Calculated properties

1. GaAs, complex of a silicon-for-arsenic substitution and a silicon-for-arsenic substitution (SiAs–SiAs), charge -1, spin 1/2, about C2v symmetry, nucleus: As with 4 Ga at 2.45 to 2.46 Å, 8.05 Å from the atom with the most spin, mean of 2 alike: r2SCAN on HSE06 geometries (remark: probably depends on the cell's size; the isotropic part lacks core polarization; in a test radical the isotropic part was over 25% off the all-electron value) isotropic ⁷⁵As hyperfine coupling a 5.53 MHz, axial ⁷⁵As hyperfine coupling b (A∥ = a + 2b) 8.39 MHz
2. cubic diamond (C), complex of an arsenic substitutional and a carbon interstitial (As_C–C_i), charge +2, spin 1/2, about Cs symmetry, nucleus: As with 4 C at 1.78 to 1.82 Å, part of the defect, 2.35 Å from the atom with the most spin: DD-PBE0 on HSE06 geometries (remark: the isotropic part lacks core polarization) isotropic ⁷⁵As hyperfine coupling a -35.7 MHz, axial ⁷⁵As hyperfine coupling b (A∥ = a + 2b) -3.69 MHz